Calculations on an O atom (bonded to 2 In and 2 Zn; 3.78 Å from the defect) at interstitial H (charge +1; as a hydroxyl; nearest metals Ga at 2.3 Å, In at 2.8 Å, In at 2.9 Å, In at 3.2 Å and In at 3.3 Å) in low-density amorphous structure of InGaZnO4 at 5.53 grams per cubic centimetre with DFT-r2SCAN (remark: such values missed their lab check; a learned potential made the glass) yield a ¹⁷O quadrupole coupling constant (C_Q) of 3.36 MHz and an asymmetry parameter η of the electric field gradient tensor of 0.62.
With optB88-vdW//r2SCAN+rVV10, we obtain for the reaction O-H* + HfCl4 → O-HfCl3* + HCl on methylated a-SiO2 representing SiOCH, with surface densities of 2.8 nm⁻² for Si-CH3 and 1.4 nm⁻² for OH (simulation cell cross-section 1.45 nm²) (remark: not checked against measurements; one patch of a glass that a learned potential made; the slab may have a lower form) an adsorbed-product state energy with respect to the isolated reactants of -0.66 eV, a reaction energy between isolated reactants and isolated products of -0.29 eV, an overall reaction energy, separated reactants to separated products (annealed surface) of -0.42 eV and an energy required to desorb the gaseous product of 0.37 eV.